Calculated properties

crystal	space group	method	density of electronic states g(E) within roughly 0.2 eV on either side of the Fermi level [states/eV per atom]
NbTiS3Te	P3m1	MS-B86bl	0.666